Computed values

tetragonal Ta2NbSe12I in P-421c / PET-OMat-S (machine-learned potential) / highest zone-centre vibration of the computed cell 303.3 cm⁻¹
rhombohedral Os7Ru2As6 in R3 / SevenNet-0 (machine-learned potential) / highest zone-centre vibration of the computed cell 244.7 cm⁻¹ / energy of mixing from Ru3As2 and Os3As2 in the P-3m1 structure -8.541 meV/atom
tetragonal Ta2NbVO10 in P-4m2 / PBEsol / highest zone-centre vibration of the computed cell 1006 cm⁻¹ / median energy of the optical transitions 5.755 eV / energy of mixing from TaVO5 and TaNbO5 in the P4/n structure 10.94 meV/atom
cubic NaPb4B3N6 in Im-3m / PBEsol / highest zone-centre vibration of the computed cell 1642 cm⁻¹ / Poisson's ratio (Hill average) 0.314 / longitudinal speed of sound in a polycrystal 4.139 km/s / transverse speed of sound in a polycrystal 2.157 km/s / elastic Debye temperature 290.3 K
cubic Cu4Sn3Pb5 in P-43m / HSE06 / highest zone-centre vibration of the computed cell 130.6 cm⁻¹
orthorhombic Er4Co4BC3 in Fmmm / MACE-MPA-0 (machine-learned potential) / highest zone-centre vibration of the computed cell 948.6 cm⁻¹
MgGa2O4 in R3m / r²SCAN / highest zone-centre vibration of the computed cell 720.6 cm⁻¹
KLiTa2O6 in R3 / SevenNet-l3i5+D3(BJ) (machine-learned potential) / highest zone-centre vibration of the computed cell 926.0 cm⁻¹
cubic AgAu3Sn4Sb4 in P-43m / r²SCAN / highest zone-centre vibration of the computed cell 112.5 cm⁻¹ / energy of mixing from AgSnSb and AuSnSb in the F-43m structure 0.265 meV/atom
orthorhombic FeCo2SiGe in Pmma / MACE-MPA-0 (machine-learned potential) / highest zone-centre vibration of the computed cell 393.3 cm⁻¹ / energy of mixing from FeCo2Ge2 and FeCo2Si2 in the Pmma structure -1.536 meV/atom
orthorhombic Ca4MgCo3S8 in Fmm2 / PET-OMat-S (machine-learned potential) / highest zone-centre vibration of the computed cell 419.5 cm⁻¹ / energy of mixing from CaMgS2 and CaCoS2 in the Pmmn structure 47.02 meV/atom
Be4SO3 in Imma / SevenNet-0 (machine-learned potential) / highest zone-centre vibration of the computed cell 875.3 cm⁻¹